Simulation summary

Task: estimate the rev-vdW-DF2//r²SCAN+rVV10 result for a neutral C atom on Si's site in Br-covered Si(001)-2×1 (2.36 nm² surface cell) (remark: r2SCAN+rVV10 missed its lab check).
Answer: segregation energy from layer 9 to layer 6, negative if favorable -0.03 eV

Q: What does HSE06-D3(BJ)//r²SCAN+rVV10 give for a neutral Sn atom on Si's site in hydrogen-terminated Si(001)-2×1 surface (2.36 nm² supercell) (remark: r2SCAN+rVV10 missed its lab check)?
A: The segregation energy from the ninth atomic layer to the sixth atomic layer (negative if favourable) is 0.00 eV.

Q: What does rev-vdW-DF2//r²SCAN+rVV10 give for a neutral Sb atom on Si's site in clean strained-Si (001) surface (2×1, −1.5% in-plane strain) (2.29 nm² surface cell) (remark: r2SCAN+rVV10 missed its lab check; may include the trapping of the dopant's carrier)?
A: The segregation energy from layer 9 to layer 6, negative if favorable is -0.12 eV.

Task: estimate the HSE06-D3(BJ)//r²SCAN+rVV10 result for a neutral B atom on Ge's site in H-covered Ge(001)-2×1 (1.28 nm² surface cell) (remark: r2SCAN+rVV10 missed its lab check).
Answer: segregation energy from layer 9 to layer 6, negative if favorable 0.01 eV and segregation energy from the ninth atomic layer to the top atomic layer, with that site's H gone to the gas as ½ H2 (negative if favourable) 0.58 eV

Task: estimate the rev-vdW-DF2//r²SCAN+rVV10 result for a neutral Ge atom on Si's site in clean strained-Si (001) surface (2×1, +1.5% in-plane strain) (2.44 nm² surface cell) (remark: r2SCAN+rVV10 missed its lab check).
Answer: segregation energy from layer 9 to layer 6, negative if favorable 0.00 eV

Q: What does HSE06-D3(BJ)//r²SCAN+rVV10 give for a neutral Pb atom on Si's site in H-terminated Si(001)-(2×1) slab with both in-plane lattice constants changed by −3.0% (2.22 nm² supercell) (remark: r2SCAN+rVV10 missed its lab check)?
A: The segregation energy from the ninth atomic layer to the sixth atomic layer (negative if favourable) is -0.01 eV.

Task: estimate the RPBE//r²SCAN+rVV10 result for a neutral As atom on Si's site in clean Si(001)-(2×1) surface (2.36 nm² surface cell) (remark: r2SCAN+rVV10 missed its lab check).
Answer: segregation energy from layer 9 to layer 6, negative if favorable -0.12 eV